First-principles data

* Ba6Au3Sb2As in Immm, no. 71: r²SCAN+D4 E_mix (ref. Ba2AuSb and Ba2AuAs, both Fm-3m) 0.473 meV atom⁻¹
* RbCaCl3 in R3c, neutral Ca-on-Rb antisite, 40-atom cell, from the pure elements: PET-OMat-S+D3(BJ) (machine-learned potential) formation energy E_f 0.24 eV